Computed values

According to r2SCAN with spin-orbit coupling, Ge3As2Te6 [Cm] has a r²SCAN-calculated overall uniaxial share of spin polarisation at the conduction band edge of 85 % and a valley splitting energy at the top of the valence band with the r2SCAN meta-GGA of 71 meV.